Crystal; Symmetry; Case; Theory; Result
Pt5PbP; P4/mmm; -; GAM; "C33 250.3 GPa; C44 36.74 GPa; Hill-averaged Poisson ratio 0.351; polycrystalline longitudinal elastic wave velocity v_l 3.682 km/s; polycrystalline shear wave velocity 1.766 km/s; θ_D from the mean sound velocity 231.7 K"
Ir5InAl4; P4/mmm; -; r²SCAN; "C33 349.6 GPa; C44 108.9 GPa; Hill-averaged Poisson ratio 0.289; polycrystalline longitudinal elastic wave velocity v_l 5.261 km/s; polycrystalline shear wave velocity 2.867 km/s; θ_D from the mean sound velocity 394.0 K"
Hg2SiTe4; I-42m; -; PBEsol; "C33 33.17 GPa; C44 19.62 GPa; Hill-averaged Poisson ratio 0.289; polycrystalline longitudinal elastic wave velocity v_l 2.517 km/s; polycrystalline shear wave velocity 1.371 km/s; θ_D from the mean sound velocity 141.8 K"
Ru3CuAl2; P3m1; -; HSE06; "C33 396.7 GPa; C44 58.23 GPa; Hill-averaged Poisson ratio 0.328; polycrystalline longitudinal elastic wave velocity v_l 6.026 km/s; polycrystalline shear wave velocity 3.048 km/s; θ_D from the mean sound velocity 427.8 K"
ZrS2O6; P-3m1; on the lattice of ZrSe2O6; rev-vdW-DF2; "C33 8.55 GPa; C44 9.29 GPa; Hill-averaged Poisson ratio 0.156"
NbCr3Al2C2; P3m1; -; PBEsol; "C33 348.3 GPa; C44 146.5 GPa; Hill-averaged Poisson ratio 0.216; polycrystalline longitudinal elastic wave velocity v_l 8.013 km/s; polycrystalline shear wave velocity 4.821 km/s; θ_D from the mean sound velocity 699.0 K"
MgSn2As2; R-3m; -; PBEsol; "C33 72.91 GPa; C44 34.86 GPa; Hill-averaged Poisson ratio 0.273; polycrystalline longitudinal elastic wave velocity v_l 4.004 km/s; polycrystalline shear wave velocity 2.238 km/s; θ_D from the mean sound velocity 258.5 K"
Sc3Ni2Ag; P4/mmm; cell parameters taken from Sc3Pd2Ag; PBEsol; "C33 114.7 GPa; C44 33.01 GPa; Hill-averaged Poisson ratio 0.296; polycrystalline longitudinal elastic wave velocity v_l 4.627 km/s; polycrystalline shear wave velocity 2.489 km/s; θ_D from the mean sound velocity 315.2 K"
ZrCo2Sb; P63/mmc; -; r²SCAN; "C33 254.6 GPa; C44 82.91 GPa; Hill-averaged Poisson ratio 0.294; polycrystalline longitudinal elastic wave velocity v_l 5.696 km/s; polycrystalline shear wave velocity 3.074 km/s; θ_D from the mean sound velocity 409.9 K"
CaTa2O6 (calcium metatantalate); P4/mmm; cell parameters taken from SrTa2O6; PBEsol; "C33 422.8 GPa; C44 59.17 GPa; Hill-averaged Poisson ratio 0.289; polycrystalline longitudinal elastic wave velocity v_l 6.941 km/s; polycrystalline shear wave velocity 3.784 km/s; θ_D from the mean sound velocity 525.3 K"
Li2ZnSiS4; I-4; -; r²SCAN; "C33 65.46 GPa; C44 36.44 GPa; Hill-averaged Poisson ratio 0.291; polycrystalline longitudinal elastic wave velocity v_l 5.625 km/s; polycrystalline shear wave velocity 3.053 km/s; θ_D from the mean sound velocity 377.2 K"
Mg4LaIn3; P4/mmm; -; PBEsol; "C33 74.26 GPa; C44 28.91 GPa; Hill-averaged Poisson ratio 0.278; polycrystalline longitudinal elastic wave velocity v_l 4.108 km/s; polycrystalline shear wave velocity 2.278 km/s; θ_D from the mean sound velocity 255.9 K"
RbCoS2; R-3m; -; PBEsol; "C33 114.6 GPa; C44 39.46 GPa; Hill-averaged Poisson ratio 0.257; polycrystalline longitudinal elastic wave velocity v_l 5.303 km/s; polycrystalline shear wave velocity 3.033 km/s; θ_D from the mean sound velocity 378.5 K"
HfTiP; P-62m; -; PBEsol; "C33 287.6 GPa; C44 126.0 GPa; Hill-averaged Poisson ratio 0.253; polycrystalline longitudinal elastic wave velocity v_l 5.891 km/s; polycrystalline shear wave velocity 3.387 km/s; θ_D from the mean sound velocity 447.4 K"
ZrPd5Ga; P4/mmm; -; r²SCAN; "C33 237.0 GPa; C44 78.58 GPa; Hill-averaged Poisson ratio 0.318; polycrystalline longitudinal elastic wave velocity v_l 5.037 km/s; polycrystalline shear wave velocity 2.603 km/s; θ_D from the mean sound velocity 343.6 K"
Ta6Pt7; R-3m; -; PBEsol; "C33 478.2 GPa; C44 35.28 GPa; Hill-averaged Poisson ratio 0.357"
Li6AsBi; P-6m2; -; WC; "C33 76.70 GPa; C44 15.88 GPa; Hill-averaged Poisson ratio 0.183; polycrystalline longitudinal elastic wave velocity v_l 4.062 km/s; polycrystalline shear wave velocity 2.531 km/s; θ_D from the mean sound velocity 312.7 K"
SrAuP; I-4m2; -; PBEsol; "C33 155.5 GPa; C44 30.13 GPa; Hill-averaged Poisson ratio 0.299; polycrystalline longitudinal elastic wave velocity v_l 3.960 km/s; polycrystalline shear wave velocity 2.121 km/s; θ_D from the mean sound velocity 249.4 K"
FrKNaP; P-3m1; -; r²SCAN; "C33 5.29 GPa; C44 4.17 GPa"
Zr2Ti2BiSb; I4mm; -; r²SCAN; "C33 187.5 GPa; C44 20.59 GPa; Hill-averaged Poisson ratio 0.351; polycrystalline longitudinal elastic wave velocity v_l 4.586 km/s; polycrystalline shear wave velocity 2.196 km/s; θ_D from the mean sound velocity 265.8 K"
Na2SrO2; P-3m1; -; PBEsol; "C33 93.86 GPa; C44 48.99 GPa; Hill-averaged Poisson ratio 0.235; polycrystalline longitudinal elastic wave velocity v_l 5.774 km/s; polycrystalline shear wave velocity 3.397 km/s; θ_D from the mean sound velocity 454.0 K"
MgLa2Zn3Al4; P-4m2; -; r²SCAN; "C33 113.0 GPa; C44 62.72 GPa; Hill-averaged Poisson ratio 0.215; polycrystalline longitudinal elastic wave velocity v_l 5.314 km/s; polycrystalline shear wave velocity 3.203 km/s; θ_D from the mean sound velocity 383.4 K"
WCu3Al2; P63/mmc; -; PBEsol; "C33 288.4 GPa; C44 43.19 GPa; Hill-averaged Poisson ratio 0.339; polycrystalline longitudinal elastic wave velocity v_l 5.227 km/s; polycrystalline shear wave velocity 2.579 km/s; θ_D from the mean sound velocity 365.6 K"
Ta2Mn4GeSi; P4/mmm; cell parameters taken from V2Mn4GeSi; r²SCAN; "C33 659.1 GPa; C44 145.4 GPa; Hill-averaged Poisson ratio 0.317; polycrystalline longitudinal elastic wave velocity v_l 6.936 km/s; polycrystalline shear wave velocity 3.590 km/s; θ_D from the mean sound velocity 531.1 K"